DFT results

reaction AlH(CH3)2* → Al(CH3)2* + H* on Al-terminated θ-CuAl2(001) precovered with 1.1 iPr-amd per nm², 1.83 nm² cell, iPr-amd: N,N'-diisopropylacetamidinate by r2SCAN+rVV10//rev-vdW-DF2 (remark: the same calculation in rev-vdW-DF2 missed its lab check on clean surfaces' barriers; the clean surface's cell may differ in width) → coverage-induced shift of the transition-state energy from its clean-surface value, both relative to the gas phase 0.01 eV
*HCOOH → *COOH + *H on Rh(111) predosed with fluorine to 9.9 atoms nm⁻², 1.01 nm² cell by RPBE//rev-vdW-DF2 (remark: the barrier may be too high, as the path starts above the reactants' lowest state; the clean surface's value is doubtful) → coverage-induced shift of the transition-state energy from its clean-surface value, both relative to the gas phase 0.19 eV
Ti(CH$_{3}$)Cl$_{3}$* → TiCl$_{3}$* + CH$_{3}$* step on Si-terminated C54 TiSi$_{2}$(111) at an Ti pre-coverage of 17.6 nm⁻², 1.36 nm² cell by optB88-vdW//rev-vdW-DF2 (remark: the same calculation in rev-vdW-DF2 missed its lab check on clean surfaces' barriers; the clean surface's value is doubtful) → coverage-induced shift of the transition-state energy from its clean-surface value, both relative to the gas phase -3.85 eV
HI* → H* + I* step on Si-terminated NiSi$_{2}$(111) carrying a preadsorbed iodine density of 6.9 per nm², 1.15 nm² cell by r2SCAN+rVV10//rev-vdW-DF2 (remark: the same calculation in rev-vdW-DF2 missed its lab check on clean surfaces' barriers; the clean surface's value is doubtful) → coverage-induced shift of the transition-state energy from its clean-surface value, both relative to the gas phase 0.21 eV
the reaction IrCp(CO)2* + O* → Ir(cyclo[CCHCHCHCH])(CO)2* + OH* on Ir(111) precovered with 5.0 O per nm², 1.61 nm² cell by RPBE//rev-vdW-DF2 (remark: the clean surface's cell may differ in width) → coverage-induced shift of the transition-state energy from its clean-surface value, both relative to the gas phase 1.05 eV
reaction Sc(acac)3* → Sc(CH3C(O)CHC(CH2)O)(acac)2* + H* on Al/Sc-terminated Al3Sc(111) precovered with 2.5 CH3CH(CH2)CH3 per nm², 2.03 nm² cell, acac: acetylacetonate by RPBE//rev-vdW-DF2 (remark: it binds differently on the clean surface) → coverage-induced shift of the transition-state energy from its clean-surface value, both relative to the gas phase 2.04 eV
reaction Co(iPr-dad)2* → Co(iPr-dad)* + iPr-dad* on Si-terminated CoSi2(111) precovered with 16.1 Si per nm², 1.49 nm² cell, iPr-dad: 1,4-diisopropyl-1,4-diazabutadiene by optB88-vdW//rev-vdW-DF2 (remark: the same calculation in rev-vdW-DF2 missed its lab check on clean surfaces' barriers; the surface itself rearranges; only an estimate, as no saddle converged; it binds differently on the clean surface) → coverage-induced shift of the transition-state energy from its clean-surface value, both relative to the gas phase 0.82 eV
H$_{2}$O(ad) → OH(ad) + H(ad) on Cp/Ru(10$\bar{1}$5) (Cp precoverage 1.8 × 10¹⁴ cm⁻²), 1.69 nm² cell by RPBE//rev-vdW-DF2 (remark: the clean surface's cell may differ in width) → coverage-induced shift of the transition-state energy from its clean-surface value, both relative to the gas phase 0.25 eV
bond-breaking step (CH3)2NNH2* → CH3N(CH2)NH2* + hydrogen adatom on molybdenum (110) with a preadsorbed NH density of 10.7 nm⁻², simulation cell of 1.12 nm² in the surface plane by optB88-vdW//rev-vdW-DF2 (remark: the same calculation in rev-vdW-DF2 missed its lab check on clean surfaces' barriers; it binds differently on the clean surface) → coverage-induced shift of the transition-state energy from its clean-surface value, both relative to the gas phase 1.60 eV
reaction Al(C2H5)* → Al* + C2H5* on Al-terminated Al3Ti(110) precovered with 10.7 C per nm², 1.4 nm² cell by RPBE//rev-vdW-DF2 (remark: the layer has a lower arrangement that the search missed; the surface itself rearranges; may include a further rebuilding of the surface) → coverage-induced shift of the transition-state energy from its clean-surface value, both relative to the gas phase -1.57 eV
dissociation of adsorbed Si$_{3}$H$_{8}$ into adsorbed SiH$_{3}$SiH$_{2}$ and SiH$_{3}$ on the Ni/Si-terminated NiSi(111) surface bearing 1.3 N,N'-diisopropylacetamidinate (iPr-amd) per nm², 1.54 nm² cell, iPr-amd: N,N'-diisopropylacetamidinate by r2SCAN+rVV10//rev-vdW-DF2 (remark: the same calculation in rev-vdW-DF2 missed its lab check on clean surfaces' barriers; the layer rearranges into a higher form than its reference, and a lower one may exist; the clean surface's cell may differ in width) → coverage-induced shift of the transition-state energy from its clean-surface value, both relative to the gas phase -0.07 eV
the reaction SiH3CH3* → SiH2CH3* + H* on Si-terminated tetragonal MoSi2(112) precovered with 5.6 I per nm², 1.24 nm² cell by RPBE//rev-vdW-DF2 (remark: the barrier may be far too high, as the path may not begin at the reactant's lowest pose; the surface itself rearranges; the layer rearranges into a higher form than its reference, and a lower one may exist; the search may have missed a lower arrangement of the layer; it binds differently on the clean surface) → coverage-induced shift of the transition-state energy from its clean-surface value, both relative to the gas phase 1.46 eV
surface step Al(CH$_{3}$)$_{2}$Cl(ads) → Al(CH$_{3}$)Cl(ads) + CH$_{3}$(ads) on Al/Co-terminated CoAl(110) with a preadsorbed CO coverage of 6.6 nm⁻², 0.91 nm² cell by RPBE//rev-vdW-DF2 (remark: the saddle has no imaginary mode on a rigid slab; the layer rearranges into a higher form than its reference, and a lower one may exist; it binds differently on the clean surface) → coverage-induced shift of the transition-state energy from its clean-surface value, both relative to the gas phase 1.27 eV
reaction Ir(CH2CHCH2)(CH2CCH2)* → Ir(CH2CHCH2)* + CH2CCH2* on Si-terminated IrSi(011) (axes b < a < c) precovered with 15.3 Si per nm², 1.57 nm² cell by rev-vdW-DF2 (remark: this method missed its lab check on clean surfaces' barriers; the saddle has no imaginary mode on a rigid slab; the surface itself rearranges; the layer is metastable; the saddle is mainly another motion than the bond's breaking; it binds differently on the clean surface) → coverage-induced shift of the transition-state energy from its clean-surface value, both relative to the gas phase -0.41 eV
step MoF$_{5}$* + H* → MoF$_{4}$* + HF* on Si-terminated Mo$_{3}$Si(110) at a pre-existing H coverage of 14.8 per nm², 1.35 nm² cell by optB88-vdW//rev-vdW-DF2 (remark: the same calculation in rev-vdW-DF2 missed its lab check on clean surfaces' barriers; the layer rearranges into a higher form than its reference, and a lower one may exist; only an estimate, as no saddle converged) → coverage-induced shift of the transition-state energy from its clean-surface value, both relative to the gas phase 1.10 eV
reaction SiH2I2* → SiHI2* + H* on Si-terminated PtSi(011) (axes b < a < c) precovered with 3.8 CH3 per nm², 1.58 nm² cell by r2SCAN+rVV10//rev-vdW-DF2 (remark: the same calculation in rev-vdW-DF2 missed its lab check on clean surfaces' barriers; it binds differently on the clean surface) → coverage-induced shift of the transition-state energy from its clean-surface value, both relative to the gas phase -0.11 eV
the reaction SiH3Cl* → SiH3* + Cl* on Ru/Si-terminated CsCl-type RuSi(110) precovered with 13.4 O per nm², 0.97 nm² cell by RPBE//rev-vdW-DF2 (remark: the layer has a lower arrangement that the search missed; the barrier may be too high, as the path starts above the reactants' lowest state; the surface itself rearranges; counts from the reactant's rearranged layer; the top may be too high, as its layer is in a higher form than the reactant's; may include a further rebuilding of the surface; it binds differently on the clean surface) → coverage-induced shift of the transition-state energy from its clean-surface value, both relative to the gas phase 3.17 eV
reaction Ni(acac)2* → Ni(CH3C(O)CC(CH3)O)(acac)* + H* on Al/Ni-terminated NiAl(110) precovered with 4.9 C2H5 per nm², 1.64 nm² cell, acac: acetylacetonate by RPBE//rev-vdW-DF2 (remark: it binds differently on the clean surface) → coverage-induced shift of the transition-state energy from its clean-surface value, both relative to the gas phase 2.35 eV
SiHCl$_{3}$* → SiHCl$_{2}$* + Cl* elementary reaction on Si-terminated NbSi$_{2}$ ((10$\bar{1}$2) facet) with an Cl precoverage of 9.1 per nm², 1.53 nm² cell by rev-vdW-DF2 (remark: this method missed its lab check on clean surfaces' barriers; the layer has a lower arrangement that the search missed; the surface itself rearranges; counts from the reactant's rearranged layer; the top may be too high, as its layer is in a higher form than the reactant's; the search may have missed a lower arrangement of the layer; may include a further rebuilding of the surface; the clean surface's value is doubtful; it binds differently on the clean surface) → coverage-induced shift of the transition-state energy from its clean-surface value, both relative to the gas phase 2.16 eV